DFT results

Calculations on NaCs2C6N9 (space group P63/m) with r²SCAN yield a 5p-projected electron count per Cs site in the occupied bands of 6.0, a VBM-referenced center of mass of the occupied Cs 5p partial DOS of -6.64 eV, a 2p-projected electron count per C site in the occupied bands of 2.2, a VBM-referenced center of mass of the occupied C 2p partial DOS of -4.44 eV, a 2p-projected electron count per N site in the occupied bands of 3.8 and a VBM-referenced center of mass of the occupied N 2p partial DOS of -3.03 eV.